| Crystal | Symmetry | Case | Method | Remark | Result |
|---|---|---|---|---|---|
| Mo2Rh5Co | Amm2 | - | optPBE-vdW | - | DOS within ~0.4 eV of E_F 0.857 states/eV per atom; spin polarisation in the vicinity of the Fermi level 0.11 %; largest local magnetic moment (spin contribution) 0.882 Bohr magnetons |
| TiCu2Al | Fm-3m | Ag substituting for Cu, 1 in 16 | HISS | - | DOS within ~0.4 eV of E_F 0.300 states/eV per atom |
| Y6Ge2BiTe3 | C2/m | neutral Y vacancy (next to 3 Ge and 3 Te), 36-atom cell | DFT-r2SCAN | - | DOS within ~0.4 eV of E_F 0.220 states/eV per atom |
| Si5C7 | Pmm2 | As substituting for Si (site 4 of 5), 1 in 20 | DFT-r2SCAN | - | DOS within ~0.4 eV of E_F 0.114 states/eV per atom |
| Ta₅BGe₃ | P6₃/mcm, no. 193 | neutral carbon in an interstitial position (Cᵢ), 36-atom cell | BEEF-vdW | - | DOS within ~0.4 eV of E_F 0.415 states/eV per atom |
| Ca₂Zn₃In | Cm, no. 8 | - | DFT (LDA) | - | DOS within ~0.4 eV of E_F 0.498 states/eV per atom |
| Hf₂TaS₅Te | P3m1, no. 156 | neutral missing sulfur atom (V_S) (site 4 of 5), 36-atom cell | HSE06+D3(BJ) | - | DOS within ~0.4 eV of E_F 0.324 states/eV per atom |
| Ca₂RhNi₃Sb₄ | P-4m2, no. 115 | - | MS-PBEl | - | DOS within ~0.4 eV of E_F 0.588 states/eV per atom |
| FeCo3Ga2 | P4/mmm | Zn substituting for Fe, 1 in 4 | DFT-r2SCAN | doubtful: the cells may be in different spin or electronic states, so their differences needn't come from the stated change | DOS within ~0.4 eV of E_F 0.416 states/eV per atom; spin polarisation in the vicinity of the Fermi level -9.70 %; total spin moment per cell 15.15 Bohr magnetons |
| U₂W | I4/mmm, no. 139 | - | DFT-r2SCAN | - | DOS within ~0.4 eV of E_F 1.944 states/eV per atom |
| SnPt₃SSe₇ | P3m1, no. 156 | neutral oxygen in an interstitial position (Oᵢ), 48-atom cell | DFT-PBEsol | - | DOS within ~0.4 eV of E_F 0.169 states/eV per atom |
| Ta₅MoN₆ | P-6, no. 174 | neutral missing nitrogen atom (V_N), 36-atom cell | DFT-r2SCAN | - | DOS within ~0.4 eV of E_F 0.246 states/eV per atom |
| La₃BiO | R-3m, no. 166 | carbon on the oxygen site (C_O), 1 in 7 | DFT-r2SCAN | - | DOS within ~0.4 eV of E_F 0.966 states/eV per atom |
| ScRh₆Ga₅ | C2/m, no. 12 | zinc on the gallium site (Zn_Ga) (site 3 of 3), 1 in 15 | DFT-PBEsol | - | DOS within ~0.4 eV of E_F 0.323 states/eV per atom |
| YCu₃Al₂ | P6/mmm, no. 191 | - | mBEEF | - | DOS within ~0.4 eV of E_F 0.417 states/eV per atom |
| Ru₂NiB₂ | P4/mbm, no. 127 | cobalt on the ruthenium site (Co_Ru), 1 in 16 | DFT-r2SCAN | - | DOS within ~0.4 eV of E_F 0.646 states/eV per atom |
| Pd6AgSb | P4/mmm | Li substituting for Ag, 1 in 4 | TM | - | DOS within ~0.4 eV of E_F 0.784 states/eV per atom |
| Hf₂InN | R3m, no. 160 | neutral hafnium antisite on the indium site (Hf_In), 28-atom cell | DFT-PBEsol | - | DOS within ~0.4 eV of E_F 0.441 states/eV per atom |
| MgAu₂Zn | Immm, no. 71 | - | optB88-vdW | - | DOS within ~0.4 eV of E_F 0.235 states/eV per atom |
| Sr₅Pd₂Sn | Fmmm, no. 69 | neutral tin antisite on the palladium site (Sn_Pd), 32-atom cell | r2SCAN+D3(BJ)-ATM | - | DOS within ~0.4 eV of E_F 0.520 states/eV per atom |
| CaTi₂O₄ | Cmcm, no. 63 | - | rev-vdW-DF2 | - | DOS within ~0.4 eV of E_F 0.428 states/eV per atom |
| Pt₂Pd₉Ag | P4/mmm, no. 123 | neutral silver antisite on the palladium site (Ag_Pd) (site 4 of 4), 24-atom cell | HISS | - | DOS within ~0.4 eV of E_F 0.797 states/eV per atom |
| MgPtGa3 | I4mm | - | DFT-PBEsol | - | DOS within ~0.4 eV of E_F 0.335 states/eV per atom |
| ZrIrPdAl | F-43m, no. 216 | neutral zirconium antisite on the palladium site (Zr_Pd), 32-atom cell | DFT-PBEsol | - | DOS within ~0.4 eV of E_F 0.604 states/eV per atom |
| Pd₆Cu₂Ge | C2/m, no. 12 | bismuth on the germanium site (Bi_Ge), 1 in 4 | r2SCAN+D3(BJ)-ATM | - | DOS within ~0.4 eV of E_F 0.530 states/eV per atom |
| HfIn15Bi16 | I-4m2 | - | DFT-PBEsol | - | DOS within ~0.4 eV of E_F 0.396 states/eV per atom |
| Sr2Au3Bi | Fmmm | - | optB88-vdW | - | DOS within ~0.4 eV of E_F 0.315 states/eV per atom |
| IrGe₄ | P3₁21, no. 152 | molybdenum on the germanium site (Mo_Ge) (site 1 of 3), 1 in 24 | DFT-r2SCAN | - | DOS within ~0.4 eV of E_F 0.253 states/eV per atom |
| delafossite RhPdO₂ | - | - | DFT-r2SCAN | - | DOS within ~0.4 eV of E_F 0.205 states/eV per atom |
| LaMnIn₅ | P4/mmm, no. 123 | mercury on the indium site (Hg_In) (12-fold site), 1 in 20 | DFT-HSE06 | - | DOS within ~0.4 eV of E_F 0.400 states/eV per atom; spin polarisation in the vicinity of the Fermi level -6.43 %; total spin moment per cell 15.1 Bohr magnetons; largest local magnetic moment (spin contribution) 4.122 Bohr magnetons |
| HfCo2P2 | P-3m1 | neutral N interstitial, 30-atom cell | DFT-r2SCAN | - | DOS within ~0.4 eV of E_F 0.593 states/eV per atom |
| V4PS8 | F-43m | Cr substituting for V, 1 in 8 | DFT-r2SCAN | doubtful | DOS within ~0.4 eV of E_F 0.321 states/eV per atom; spin polarisation in the vicinity of the Fermi level -16.54 %; total spin moment per cell 6.196 Bohr magnetons; largest local magnetic moment (spin contribution) 1.352 Bohr magnetons |